Computed values

tetragonal Ca$_{3}$AlO$_{4}$F (I4/mcm, No. 140) by DFT-PBEsol → hole eff. mass (directional harmonic avg.) 1.802 m_e
monoclinic BiS$_{2}$ (C2/m, No. 12) by r2SCAN+rVV10 → hole eff. mass (directional harmonic avg.) 0.319 m_e
rhombohedral Pb$_{4}$SnSe$_{2}$Te$_{3}$ (R$\bar{3}$m, No. 166) by DFT-PBEsol (remark: doubtful: the gap is so narrow that the bands may be inverted) → hole eff. mass (directional harmonic avg.) 0.081 m_e
C4H12I4N2 (P-1), at 3 GPa by DFT (LDA) → calculated lowest direct bandgap 1.764 eV
orthorhombic Al$_{3}$BAs$_{3}$Sb (Amm2, No. 38) by DFT (r2SCAN) → formation energy -0.29 eV per atom
tetragonal IrSi$_{4}$O$_{10}$ (P4/ncc, No. 130) by r2SCAN+rVV10 → formation energy -2.44 eV per atom
orthorhombic HfCoSi (Pnma, No. 62) by DFT (r2SCAN) → cell parameter a 6.360 Å, lattice parameter b 3.811 Å, c-axis length 7.016 Å, mass density 10.37 g/cm3, average nearest-neighbor distance ⟨d$_{NN}$⟩ 2.441 Å, shortest Hf–X distance (X in the first shell) 2.700 Å
C3H3BrO2 (Cmc21) by rVV10 → electron effective mass m* 3.25 m_e
Ta2Ni3PdAu2 (Ibam), Ibam order with 25% unlike pairs by EAM (force field) (remark: doubtful: it relaxed to a cell whose proportions differ from the given one's by over 8%) → relative energy vs. C222 ordering -12.76 meV/atom
tetragonal Al$_{2}$Ni (I4$_{1}$/amd, No. 141) by DFT-PBEsol → density of states within about 0.2 eV of the Fermi energy 0.409 states/eV per atom
VMnFeSn (F-43m) by DFT-PBEsol → density of states within about 0.2 eV of the Fermi energy 0.261 states/eV per atom, average electron speed at the Fermi level 2.244 10⁵ m/s, arithmetic mean of the Voigt and Reuss shear moduli 102.9 GPa, polycrystalline Young's modulus (Hill) 267.9 GPa, elastic constant C$_{11}$ 366.7 GPa, elastic constant C$_{12}$ 153.7 GPa
MoTiSe4 (Cmmm) by r2SCAN+rVV10 → density of states within about 0.2 eV of the Fermi energy 0.757 states/eV per atom
tetragonal HfTiN$_{2}$O (I4mm, No. 107) by B3PW91 → calculated lowest direct bandgap 2.893 eV
cubic NpCo$_{2}$ (Fd$\bar{3}$m, No. 227), +1.5% equibiaxial strain in (001) by DFT (r2SCAN) → net magnetization 0.66 μB/atom
cubic Ba$_{2}$NbMoO$_{6}$ (Fm$\bar{3}$m, No. 225) by MACE-MPA-0 (machine-learned potential) (remark: not the ground state) → longitudinal wave speed c$_{L}$ in a polycrystal 6.094 km s⁻¹, transverse elastic wave velocity in the polycrystal 3.303 km s⁻¹, Debye temperature derived from elastic moduli 449.4 K
orthorhombic LuNiIn$_{2}$ (Cmcm, No. 63), -1.2% equibiaxial strain in (001) by SG4 → calculated energy gap 0.00 eV